We ran PET-MAD-S 1.6 (machine-learned potential) on the gold vanadium selenide Au3VSe4 (space group No. 215) and found that its longitudinal acoustic velocity (polycrystalline average) is 2.429 km/s, its polycrystalline transverse sound velocity is 1.268 km/s and its elastic-constant Debye temperature TD is 141.7 K.
We ran GGA-PBEsol on Sr2AgAs (space group Fm-3m) and found that its longitudinal acoustic velocity (polycrystalline average) is 3.801 km/s, its polycrystalline transverse sound velocity is 2.245 km/s and its elastic-constant Debye temperature TD is 246.7 K.
When ordered Ba0.5Ca1.5BeN2 (space group No. 38) is calculated with GGA-PBEsol, the longitudinal acoustic velocity (polycrystalline average) is 5.710 km/s, the polycrystalline transverse sound velocity is 2.802 km/s and the elastic-constant Debye temperature TD is 373.9 K.
We ran r²SCAN on Sr4H5F3 (space group No. 215) and found that its longitudinal acoustic velocity (polycrystalline average) is 5.118 km/s, its polycrystalline transverse sound velocity is 2.980 km/s and its elastic-constant Debye temperature TD is 386.8 K.
When the yttrium indium gallium phosphide Y6InGa2P3 (space group No. 12) is calculated with GGA-PBEsol, the longitudinal acoustic velocity (polycrystalline average) is 4.832 km/s, the polycrystalline transverse sound velocity is 2.716 km/s and the elastic-constant Debye temperature TD is 311.9 K.
We ran PET-MAD-S 1.6 (machine-learned potential) on the barium magnesium nitride Ba3MgN (space group No. 221) and found that its longitudinal acoustic velocity (polycrystalline average) is 3.550 km/s, its polycrystalline transverse sound velocity is 2.022 km/s and its elastic-constant Debye temperature TD is 204.2 K.
When ordered Ta0.75Nb0.25CoSi (space group No. 215) is calculated with GGA-PBEsol, the longitudinal acoustic velocity (polycrystalline average) is 6.309 km/s, the polycrystalline transverse sound velocity is 3.552 km/s and the elastic-constant Debye temperature TD is 483.1 K.
We ran MACE-MPA-0 (machine-learned potential) on intermetallic WMnCrAl (space group No. 216) and found that its longitudinal acoustic velocity (polycrystalline average) is 5.777 km/s, its polycrystalline transverse sound velocity is 3.057 km/s and its elastic-constant Debye temperature TD is 430.3 K.
We ran GGA-PBEsol on SrIrRh (space group Imma) and found that its longitudinal acoustic velocity (polycrystalline average) is 4.361 km/s, its polycrystalline transverse sound velocity is 2.175 km/s and its elastic-constant Debye temperature TD is 274.7 K.
We ran GGA-PBEsol on Al5NP4 (space group No. 44) and found that its longitudinal acoustic velocity (polycrystalline average) is 8.098 km/s, its polycrystalline transverse sound velocity is 4.511 km/s and its elastic-constant Debye temperature TD is 570.8 K.
We ran PET-OMAD-S (machine-learned potential) on intermetallic YRu (space group No. 221) and found that its longitudinal acoustic velocity (polycrystalline average) is 4.397 km/s, its polycrystalline transverse sound velocity is 2.128 km/s and its elastic-constant Debye temperature TD is 267.5 K.
When TiVMoIr (space group F-43m) is calculated with PET-OMat-S (machine-learned potential), the longitudinal acoustic velocity (polycrystalline average) is 5.756 km/s, the polycrystalline transverse sound velocity is 3.092 km/s and the elastic-constant Debye temperature TD is 420.3 K.
We ran GGA-PBEsol on Ag2In2SeS3 (space group Pm) and found that its longitudinal acoustic velocity (polycrystalline average) is 3.757 km/s, its polycrystalline transverse sound velocity is 1.599 km/s and its elastic-constant Debye temperature TD is 184.3 K.
When FePdNi4 (space group F-43m) is calculated with MACE-MPA-0 (machine-learned potential), the longitudinal acoustic velocity (polycrystalline average) is 5.846 km/s, the polycrystalline transverse sound velocity is 3.016 km/s and the elastic-constant Debye temperature TD is 434.9 K.
When ordered YTa0.5Nb0.5O4 (space group No. 5) is calculated with GGA-PBEsol, the longitudinal acoustic velocity (polycrystalline average) is 6.241 km/s, the polycrystalline transverse sound velocity is 3.334 km/s and the elastic-constant Debye temperature TD is 483.3 K.
We ran PET-OMAD-S (machine-learned potential) on zinc-blende boron monophosphide (space group No. 216) and found that its longitudinal acoustic velocity (polycrystalline average) is 10.60 km/s, its polycrystalline transverse sound velocity is 6.666 km/s and its elastic-constant Debye temperature TD is 966.9 K. When it is measured, the Debye temperature is 985 K.